1. cobalt nickel silicide CoNi3Si8 (No. 166): PBE lattice parameter a 3.827 Å, c lattice constant 37.48 Å
2. SnSi2Ge2 (No. 8): r²SCAN density 4.472 g/cm^3, average nearest-neighbor distance ⟨dNN⟩ 2.438 Å, lattice parameter a 13.48 Å, lattice parameter b 4.062 Å, c lattice constant 9.954 Å, conventional-cell β 119.3 deg